* α-cristobalite SiO2(101) with 4.9 single silanols per nm², reaction O-BCl2* + NH3 → O-BCl(NH2)* + HCl (co-reactant's ligand exchange; following O-H* + BCl3 → O-BCl2* + HCl; the grafted B is bonded to one O of the surface), 1.63 nm² cell: r2SCAN+rVV10 d(H–Cl) at the TS (bond formed) 1.97 Å, d(B–N) at the TS (bond formed) 1.54 Å, TS bond length of the N–H bond that is cleaved 1.07 Å, TS bond length of the B–Cl bond that is cleaved 2.88 Å, lower bound on the size of the imaginary frequency along the reaction coordinate at the TS 100 cm-1
* Si(100)-(2×1), with one H on each dimer atom, reaction Si-H* + ZrCl4 → Si-ZrCl3* + HCl (ligand exchange on a hydrogen-ended surface), 1.18 nm² cell: r2SCAN+rVV10 d(H–Cl) at the TS (bond formed) 1.35 Å, d(Zr–Si) at the TS (bond formed) 2.78 Å, TS bond length of the Si–H bond that is cleaved 2.30 Å, TS bond length of the Zr–Cl bond that is cleaved 2.81 Å, lower bound on the size of the imaginary frequency along the reaction coordinate at the TS 233 cm-1
* hydroxylated α-Al2O3(0001), with 15.3 bridging OH per nm², reaction O-MoCl4* + H2O → O-MoCl3(OH)* + HCl (co-reactant's ligand exchange; following O-H* + MoCl5 → O-MoCl4* + HCl; the grafted Mo is bonded to one O of the surface), 1.37 nm² cell: r2SCAN+rVV10 d(H–Cl) at the TS (bond formed) 1.80 Å, d(Mo–O) at the TS (bond formed) 2.13 Å, TS bond length of the O–H bond that is cleaved 1.04 Å, TS bond length of the Mo–Cl bond that is cleaved 3.41 Å, lower bound on the size of the imaginary frequency along the reaction coordinate at the TS 89 cm-1
* hydroxylated monoclinic ZrO2(-111) surface with a bridging OH density of 4.5 nm⁻², reaction O-H* + SiCl4 → O-SiCl3* + HCl (first ligand exchange), 1.33 nm² supercell: r2SCAN+rVV10 (remark: the saddle covers only part of the step) d(H–Cl) at the TS (bond formed) 2.47 Å, d(Si–O) at the TS (bond formed) 1.68 Å, TS bond length of the O–H bond that is cleaved 0.97 Å, TS bond length of the Si–Cl bond that is cleaved 2.49 Å, lower bound on the size of the imaginary frequency along the reaction coordinate at the TS 36 cm-1
* a-InGaZnO4 (6.9 OH/nm²), reaction O-GaCl2* + H2O → O-GaCl(OH)* + HCl (co-reactant's ligand exchange; following O-H* + GaCl3 → O-GaCl2* + HCl; the grafted Ga is bonded to one O and one OH of the surface), cell area 1.16 nm²: r2SCAN+rVV10 (remark: one patch of a glass that a learned potential made) TS bond length of the new H-Cl bond 1.47 Å, TS bond length of the new Ga-O bond 1.86 Å, TS bond length of the scissile O-H bond 1.33 Å, TS bond length of the scissile Ga-Cl bond 3.24 Å
* hydroxylated wurtzite ZnO(10-10), with 3.0 terminal OH, 3.0 bridging OH and 3.0 H2O per nm², reaction O-H* + TiCl4 → O-TiCl3* + HCl (first ligand exchange), 1.34 nm² cell: r2SCAN+rVV10 (remark: other bonds change too) d(H–Cl) at the TS (bond formed) 1.39 Å, d(Ti–O) at the TS (bond formed) 1.80 Å, TS bond length of the O–H bond that is cleaved 1.47 Å, TS bond length of the Ti–Cl bond that is cleaved 2.90 Å, lower bound on the size of the imaginary frequency along the reaction coordinate at the TS 216 cm-1
* hydroxylated monoclinic HfO2(-111), with 2.3 terminal OH and 2.3 bridging OH per nm², reaction O-H* + MoO2Cl2 → O-MoO2Cl* + HCl (first ligand exchange), 1.31 nm² cell: r2SCAN+rVV10 (remark: the saddle covers only part of the step) d(H–Cl) at the TS (bond formed) 2.04 Å, d(Mo–O) at the TS (bond formed) 2.04 Å, TS bond length of the O–H bond that is cleaved 0.99 Å, TS bond length of the Mo–Cl bond that is cleaved 3.28 Å, lower bound on the size of the imaginary frequency along the reaction coordinate at the TS 87 cm-1